Simulation summary

1. BaB2SiS6 (P1): PET-MAD-S 1.6 (machine-learned potential) (remark: without LO-TO splitting) ω_max(Γ) 686 1/cm
2. MgHgTe2 (P3m1): r²SCAN (remark: without LO-TO splitting) ω_max(Γ) 241 1/cm
3. rhombohedral BeHg3S3Te (R3m, #160), -0.8% strain applied along the [1-100] axis: HSE (remark: without LO-TO splitting) ω_max(Γ) 504 1/cm
4. tetragonal strontium niobium oxide Sr2NbO4 (I4/mmm, #139), +2% strain applied along the [110] axis: HSE (remark: without LO-TO splitting) ω_max(Γ) 601 1/cm
5. rhombohedral lithium gold hydride LiAuH2 (R-3m, #166), uniaxial ε_[11-20] = -3%, ε_⊥ = 0: MACE-MPA-0 (machine-learned potential) (remark: without LO-TO splitting) ω_max(Γ) 1968 1/cm
6. tetragonal Ca2MgNSb (P4/mmm, #123): r²SCAN (remark: without LO-TO splitting) ω_max(Γ) 443 1/cm
7. cubic lithium barium niobium oxide LiBa2NbO6 (Fm-3m, #225): SOGGA (remark: without LO-TO splitting) ω_max(Γ) 699 1/cm
8. orthorhombic barium strontium magnesium arsenide BaSrMgAs2 (Cmc21, #36): SG4 (remark: without LO-TO splitting) ω_max(Γ) 274 1/cm
9. trigonal Al3AsGaN3 (P3m1, #156), (0001) biaxial strain, ε = -2.4%: HSE (remark: without LO-TO splitting) ω_max(Γ) 748 1/cm
10. tetragonal lithium copper carbide LiCuC2 (P4/mmm, #123): SevenNet-l3i5 (machine-learned potential) (remark: without LO-TO splitting) ω_max(Γ) 1913 1/cm
11. orthorhombic ordered Cd0.75Zn0.25Se (Amm2, #38), +3.6% shear, axes [010] and [100]: GGA-PBEsol (remark: without LO-TO splitting) ω_max(Γ) 195 1/cm
12. trigonal gallium tin selenide GaSnSe3 (P-31m, #162), (0001) biaxial strain, ε = +1.5%: DFT-LDA (remark: without LO-TO splitting) ω_max(Γ) 225 1/cm
13. tetragonal GeO4Ti (I-4m2, #119), (110)-plane biaxial strain: -3.6%, cell clamped out of plane: HSE (remark: without LO-TO splitting) ω_max(Γ) 856 1/cm
14. orthorhombic gold antimonide AuSb2 (Pnnm, #58): PET-OMAD-S (machine-learned potential) (remark: without LO-TO splitting) ω_max(Γ) 165 1/cm
15. AlGa2NAs2 (Imm2), +0.75% uniaxial strain along [100]: GAM (remark: without LO-TO splitting) ω_max(Γ) 438 1/cm
16. monoclinic SSeZr (P21/m, #11), (100) biaxial strain, ε = -0.75%: HSE06+D3 (remark: without LO-TO splitting) ω_max(Γ) 325 1/cm